Simulation summary

| crystal | space group | method | incompressibility [GPa] |
|---|---|---|---|
| VBi₂KO₆ | Cc | r2SCAN+rVV10 | 50 |